Computed values

Ti3CN2 (Immm) by LDA (VWN) -> mean density of states in a window of roughly ±0.2 eV centred on EF 0.367 states/eV per atom
Mg6AuAg (P4/mmm) by LAK -> mean density of states in a window of roughly ±0.2 eV centred on EF 0.315 states/eV per atom
SbIn2Bi3 (P-6m2) by GGA-PBE (remark: doubtful) -> mean density of states in a window of roughly ±0.2 eV centred on EF 0.610 states/eV per atom
TiMoN2 (Pmm2), +1% (100) biaxial strain by GGA-PBE (remark: doubtful) -> mean density of states in a window of roughly ±0.2 eV centred on EF 0.094 states/eV per atom
NiCu5Al2 (R-3m), -2% (11-20) biaxial strain by WC -> mean density of states in a window of roughly ±0.2 eV centred on EF 0.305 states/eV per atom, energy difference ΔE with respect to the unstrained lattice 10.46 meV/atom, mean in-plane normal stress in the tension-positive convention -7.275 GPa
WMoN2 (P-3m1) by rSCAN -> mean density of states in a window of roughly ±0.2 eV centred on EF 0.420 states/eV per atom, average Fermi velocity 7.622 10⁵ m/s
MoFeAl6 (C2/m) by WC -> mean density of states in a window of roughly ±0.2 eV centred on EF 0.527 states/eV per atom
rutile tungsten(IV) oxide (P4_2/mnm), -1.5% (001) biaxial strain by DFT-LDA -> mean density of states in a window of roughly ±0.2 eV centred on EF 0.267 states/eV per atom, energy difference ΔE with respect to the unstrained lattice 11.48 meV/atom, mean in-plane normal stress in the tension-positive convention -11.06 GPa
VWO5 (I4mm) by GGA-PBE -> mean density of states in a window of roughly ±0.2 eV centred on EF 0.323 states/eV per atom
NiCoO2 (R-3m) by GGA-PBE (remark: doubtful) -> mean density of states in a window of roughly ±0.2 eV centred on EF 0.407 states/eV per atom, average Fermi velocity 2.424 10⁵ m/s
CuBi2S4, atomically thin sheet, with the lattice vectors of MnBi2S4 by GGA-PBEsol -> mean density of states in a window of roughly ±0.2 eV centred on EF 0.543 states/eV per atom
NbPBr (P3m1) by rev-vdW-DF2 -> mean density of states in a window of roughly ±0.2 eV centred on EF 1.211 states/eV per atom
Ni3In2Sb2 (C2/m), +3% biaxial strain in the (001) plane, other dimensions held by LAK -> mean density of states in a window of roughly ±0.2 eV centred on EF 0.371 states/eV per atom
PbTi2HfO6 (P4/mmm) by GGA-PBEsol -> mean density of states in a window of roughly ±0.2 eV centred on EF 0.328 states/eV per atom
monoclinic Cr3Se4 (C2/m), -2% strain applied along the [010] axis by MS2 -> mean density of states in a window of roughly ±0.2 eV centred on EF 0.268 states/eV per atom, spin polarization near EF 53.54 %, max. atomic spin moment ms 3.444 μB, energy difference ΔE with respect to the unstrained lattice 2.702 meV/atom, σ (uniaxial, tension positive) -2.160 GPa; vs experimental value: unstrained Cr3Se4 (C2/m): ordered moment 4 μB (for Cr, 4.2 K, Cr I site)
TiMoN (R3m) by GGA-PBEsol -> mean density of states in a window of roughly ±0.2 eV centred on EF 0.567 states/eV per atom, average Fermi velocity 3.664 10⁵ m/s